{"formula": "(110)-oriented Ir8Hf surface", "sg": "I4/mmm, No. 139", "case": "11.6 Å film", "xc": "TASK", "electron work function [eV]": 4.91}
{"formula": "(001)-oriented Mo2Ta2C3 surface", "sg": "C2/m, No. 12", "case": "15.6 Å film", "xc": "HSE06 hybrid DFT", "electron work function [eV]": 3.89}
{"formula": "(010)-oriented PtY2Si surface", "sg": "Amm2, No. 38", "case": "5.9 Å film", "xc": "r2SCAN+SOC", "electron work function [eV]": 3.65}
{"formula": "(110)-oriented Ga4Ru5Mn surface", "sg": "P4/mmm, No. 123", "case": "8.4 Å film", "xc": "r2SCAN meta-GGA", "remark": "doubtful", "electron work function [eV]": 4.69}
{"formula": "(101)-oriented Al3Ni2Pd surface", "sg": "P4/mmm, No. 123", "case": "5.5 Å film", "xc": "r2SCAN meta-GGA", "electron work function [eV]": 4.41}
{"formula": "TiCu2", "sg": "P6/mmm", "case": "(10-10) surface, 7.3 Å film", "xc": "GGA-PBEsol", "electron work function [eV]": 4.89}
{"formula": "(110)-oriented Hf2ScCaN4 surface", "sg": "Imma, No. 74", "case": "9.1 Å film", "xc": "DFT-LDA", "electron work function [eV]": 2.32}
{"formula": "AgBrCl", "sg": "Cm, No. 8", "case": "two-dimensional structure, 4 layers", "xc": "mBEEF", "remark": "doubtful", "electron work function [eV]": 6.72}
{"formula": "(11-20)-oriented Si3C surface", "sg": "P-6m2, No. 187", "case": "5.1 Å film", "xc": "GGA-PBEsol", "electron work function [eV]": 4.99}
{"formula": "Pt2W", "case": "(010) thin film, about 8 Å thick", "xc": "GGA-PBEsol", "electron work function [eV]": 5.27}
{"formula": "(100)-oriented Al2Ni surface", "sg": "C2/m, No. 12", "case": "19.3 Å film", "xc": "GGA-PBEsol", "electron work function [eV]": 4.47}
{"formula": "(010)-oriented MoSi3C4 surface", "sg": "Cm, No. 8", "case": "6.1 Å film", "xc": "DFT-LDA", "electron work function [eV]": 4.71}